First-principles data

| Compound | Symmetry | System | Method | Remark | Result |
|---|---|---|---|---|---|
| a-InGaZnO4 obtained at a quenching rate of 270 K ps⁻¹ | - | metal atom (of those within 4 Å) whose 1s level changes most at interstitial H (charge +1) | r2SCAN ΔSCF | not checked against measurements; a learned potential made the glass; without the cell's charged background, about 0.2 eV higher per unit of positive charge; most sites include a lasting rearrangement of the glass | In 3d ⟨ΔEb⟩ over 9 In sites (zero at the mean In binding energy of the film without defects) 0.28 eV; lowest In 3d chemical shift from the mean indium binding energy in the defect-free film (9 sites where the atom is indium) -0.03 eV; In 3d core-level binding energy shift relative to the In average in the defect-free film (maximum over 9 sites where the atom is In) 0.75 eV; mean In 3d core-level binding-energy shift over the 4 sites bonded to 5 O (relative to the In mean in the defect-free film) 0.40 eV |
| B3 AlAs | - | silicon–beryllium defect pair (Si(Al)–Be(Al)), charge 0, Cs symmetry, local vibrational mode: the 3rd highest of 3 | PBEsol at r2SCAN's lattice | may lie within the host's longitudinal optical band | harmonic mode frequency ω (64-site supercell, Brillouin zone sampled at one point) 421 cm^-1 |
| amorphous oxide of In and Ga in the atomic ratio 3:1 | - | In atom (bonded to 6 O at 2.10 to 2.36 Å), pristine structure from quench run 7 | DFT (r2SCAN) | such values missed their lab check, which had only other elements; a learned potential made the glass | indium-115 quadrupolar coupling C_Q -244 MHz; quadrupolar asymmetry 0.83 |
| one chlorine atom on free-standing monolayer hexagonal BN with a B monovacancy whose 3 surrounding atoms are replaced by O | - | at the penetration transition state | rev-vdW-DF2 on r2SCAN+rVV10 geometries | bonds of the sheet break open | total spin moment Ms 1 μ_B |
| OH-terminated α-cristobalite SiO2(101) bearing 4.9 single Si–OH groups per square nanometer | - | adsorbed product of the step O-H* + PO(OMe)3 → O-PO(OMe)2* + MeOH, adsorption density 0.61 nm⁻² | r2SCAN on r2SCAN+rVV10 geometries | the product may have lower forms | adsorbate-induced VL shift vs. the surface before adsorption -0.18 eV |
| gas-phase reaction Ir(hfac)(CO)2 + SiH4 → IrH(SiH3)(hfac)(CO)2 | - | hfac: hexafluoroacetylacetonate | ωB97X-D3(BJ) | - | q(Ir) (Hirshfeld, reactant 1) 0.10 e; internuclear distance of the reacting Si–H bond in the second reactant 1.48 Å; Mayer bond order of the second reactant's reacting silicon–hydrogen bond 0.96; Hirshfeld partial charge on the Si atom of the second reactant 0.29 e |
| C | Fd-3m, #227 | gold substitutional (Au(C)), q = -2, S = 1/2, approximate Cs symmetry | r2SCAN on HSE06 geometries | - | total spin-up minus spin-down population of the Au atoms 0.24 electrons; total spin-up minus spin-down population of the C atoms 0.76 electrons |
| rhombohedral Sb2Te3 | R-3m, #166 | silver at the antimony position (Ag(Sb)), atoms exchanged with reservoirs of the pure elements | rev-vdW-DF2 with HSE06 band edges | an unsure finite-size correction; not checked against measurements | defect formation energy at mid-gap 0.05 eV; ground-state defect charge for EF − EV = Eg/2 -2 e |
| the reaction Al(CH3)3* → Al(CH3)2* + CH3* on Al-terminated θ-CuAl2(001) precovered with 6.8 I per nm² | - | 1.46 nm² cell | r2SCAN+rVV10//rev-vdW-DF2 | the same calculation in rev-vdW-DF2 missed its lab check on clean surfaces' barriers; the surface itself rearranges; the layer rearranges into a higher form than its reference, and a lower one may exist; only an estimate, as no saddle converged; it binds differently on the clean surface | transition-state energy relative to that on the clean surface, both referenced to the gas phase 1.37 eV |
| fluorine-passivated α-Al2O3(0001) with 15.3 fluorine atoms per nm² | - | ligand transfer F* + B(CH3)3 → CH3* + BF(CH3)2, which hands CH3 to a top Al atom (originally bonded to 3 O and 3 F), surface unit cell of 1.37 nm² | r2SCAN+rVV10 | not checked against measurements | E_ads before reaction (negative = bound) -0.31 eV; overall reaction energy for the lowest-energy surface structure found, separated reactants to separated products 1.37 eV |
| c-In2O3 | - | bismuth at the indium position (Bi(In)), charge +1, spin 1/2, on the In site with 6 O at a mean 2.19 Å, about C2 symmetry, nucleus: In with 6 O at 2.12 to 2.26 Å, 3.42 Å from the atom with the most spin, mean of 2 alike | DD-PBE0 on HSE06 geometries | the sign means little, as η is near 1 | NQCC of ¹¹⁵In -83.9 MHz |
| solid Os(C6H8)(C6H6) (C6H8 has SMILES C1=CCCC=C1) | - | molecular crystal, space group P212121, 4 formula units per primitive cell, hypothetical crystal structure derived from that of the Ru analogue | r2SCAN-D4//rev-vdW-DF2 | the same calculation in rev-vdW-DF2 missed its lab check on differences between like compounds | enthalpy of sublimation at 298 K 88.1 kJ mol⁻¹ |
| β-Si3N4(0001) with NH2 and NH coverages of 6.0 and 6.0 nm⁻² | - | band of the N-H stretch of weakly hydrogen-bonded NH bonded to two Si (2 modes per cell) at the reacting site before the step N-H* + B2H6 → N-B2H5* + H2, 1.5 nm² supercell | r2SCAN+rVV10 | not checked against measurements | surface-normal component of the infrared intensity per cell 22 km/mol |
| ordered Hf0.5Zr0.5O2 | Pc, #7 | carbon–aluminum defect pair (C(O)–Al(Zr)), polar orthorhombic phase, Hf and Zr in alternate (001) planes, charge 0, spin 1/2, on the O site with 1 Hf and 2 Zr at a mean 2.11 Å, about C1 symmetry, nucleus: O with 1 C at 1.48 Å, 1 Zr at 2.11 Å and 2 Hf at 2.21 to 2.84 Å, 1.48 Å from the atom with the most spin | r2SCAN on HSE06 geometries | - | oxygen-17 quadrupole coupling constant (QCC) -7.27 MHz; Voronoi spin population of the atom 0.066 electrons |
| loss of one H atom from adsorbed NH3 to the Ir(211) surface, leaving NH2* and H*, at a NH precoverage of 9.1 per nm² | - | 1.09 nm² surface supercell | RPBE//rev-vdW-DF2 | - | forward activation barrier from the adsorbed reactant 1.48 eV; ETS − E(gas-phase reactant) 1.20 eV; transition-state energy relative to that on the clean surface, both referenced to the gas phase 1.16 eV |
| monoclinic ZrO2 | P2_1/c, #14 | scandium at the zirconium position (Sc(Zr)), total spin moment of 1 μB in the 0 charge state and 0 μB in the -1 charge state | DFT (r2SCAN) | the same atoms are lower as another defect; depends on the cell's size; such energies were too low in their lab check | vertical emission energy for radiative capture of an electron by the defect in charge state 0 3.75 eV |
| a-InGaZnO (In:Ga:Zn = 4:1:1) | - | In atom (with a share of the trapped electrons; neighbours O at 2.19, 2.21, 2.24, 2.30 and 2.42 Å; nearest metal In at 2.86 Å; 2.58 Å from the defect) at an O vacancy holding one H (charge -1; as H on metal; the missing O was bonded to 3 In; nearest metals In at 1.4 Å, In at 2.2 Å, In at 2.6 Å, In at 3.6 Å and Ga at 3.8 Å) | LAK ΔSCF on r2SCAN geometries | not checked against measurements; a learned potential made the glass; metals trap two of the electrons, and in HSE06 such forms are almost never as stable as charge +1; includes a lasting rearrangement of the glass; without the cell's charged background, about 0.2 eV higher per unit of positive charge | core-electron binding energy shift ΔCEBE of In 3d from the In mean in the defect-free film -0.25 eV |
| amorphous oxide of In and Ga in the atomic ratio 1:1 | - | In atom (bonded to 6 O at 2.16 to 2.24 Å), pristine structure from quench run 6 | DFT (r2SCAN) | such values missed their lab check, which had only other elements; a learned potential made the glass; the sign means little, as η is near 1 | indium-115 quadrupolar coupling C_Q -83 MHz; quadrupolar asymmetry 0.95 |
| Nb(110) surface carrying 6.5 adsorbed fluorine atoms per nm², with no termination before adsorption | - | reaction F(g) → F(surface), surface unit cell of 0.92 nm² | r2SCAN+rVV10 | this method missed its lab check | mean differential reaction energy over the range from zero to this coverage -6.03 eV |
| CuBe(111) surface | Pm-3m, #221 | slab with a stepped cut, 15.4 Å thick, in-plane periodicity 3.78 Å by 6.54 Å | DFT (r2SCAN) | - | work function φ 4.45 eV |
| diamond-cubic Ge | Fd-3m, #227 | hydrogen–carbon defect pair (H(i)–C(Ge)), at the measured lattice, charge 0, spin 1/2, about C3v symmetry, nucleus: Ge with 1 H at 2.17 Å and 3 Ge at 2.41 to 2.42 Å, with the most spin | r2SCAN on HSE06 geometries | - | Voronoi spin population of the atom 0.428 electrons |
| bare tetragonal SrTiO3(001), SrO-ended | - | ordered monolayer of C6H6O (R-OH → RO* + H*, R = phenyl, H* on a surface anion), 4.95 molecules per nm², 3 per cell | rev-vdW-DF2 | - | mean number of surface anchoring bonds 2.33 per molecule; average length of the bonds between the molecule's oxygen and surface strontium 2.54 Å; distance from the adsorbed molecule's C to the surface Sr it is bonded to 3.19 Å |
| amorphous Ga-Zn oxide (Ga:Zn = 2:1) | - | Zn atom (bonded to 4 O; 3.81 Å from the defect) at an O vacancy (charge 0; the missing O was bonded to 3 Ga; nearest metals Ga at 1.3 Å, Ga at 1.8 Å, Ga at 2.9 Å, Zn at 3.4 Å and Ga at 3.5 Å) | HSE06 on r2SCAN geometries | such values missed their lab check; a learned potential made the glass; includes a lasting rearrangement of the glass | C_Q (e²qQ/h) of ⁶⁷Zn -17.2 MHz |
| a-InGaZnO (In:Ga:Zn = 2:1:1) | - | Ga atom (bonded to 4 O; 3.10 Å from the defect) at interstitial H (charge +1; as a hydroxyl; nearest metals Ga at 2.3 Å, In at 2.6 Å, In at 2.8 Å, Ga at 3.1 Å and In at 3.2 Å) | DFT (r2SCAN) | not checked against measurements; a learned potential made the glass; includes a lasting rearrangement of the glass; without the cell's charged background, about 0.2 eV higher per unit of positive charge; with the core hole its sign may differ | Ga 1s XPS binding energy shift (initial-state approximation) referenced to the mean of all Ga sites in the defect-free film 0.13 eV; defect-induced initial-state shift in the Ga 1s binding energy of the same atom -0.18 eV |